Simulation summary

Q: What does harmonic transition-state theory on rev-vdW-DF2 give for the dissociation step EtC5H5(ad) → EtC5H4(ad) + H(ad) on the Ru(0001) facet (EtCpH: 1-ethylcyclopentadiene) (remark: this method missed its lab check on barriers)?
A: The log10 of the forward rate constant in s⁻¹ (200 °C) is 11.9, the log10 of the forward rate constant in s⁻¹ (300 °C) is 12.2, the log10 of the forward rate constant in s⁻¹ (400 °C) is 12.5, the log10 of the backward rate constant in s⁻¹ (300 °C, per site at unit coverages) is 4.4 and the log10 of the reaction probability per collision from the gas (300 °C) is 0.0.